DFT results

Formula, System, Method, Remark, Result
an extra Au atom in amorphous W36Si14N50, "relaxed from the largest voids, mean over sites", RPBE on r2SCAN geometries, the same calculation in r2SCAN missed its lab check; a learned potential made the glass; other atoms move most in some hops; the glass settled further at some sites; single hops understate the barrier to diffusion, barrier of the easiest single hop 1.14 eV; solution energy at the easiest hop's saddle (against bulk Au) 2.65 eV
interstitially incorporated Mg in amorphous Ni₅₀Zr₅₀, "seeded in the largest open-volume sites and relaxed, site-averaged", r²SCAN, this method missed its lab check; a learned potential made the glass; single hops understate the barrier to diffusion, barrier of the easiest single hop 1.18 eV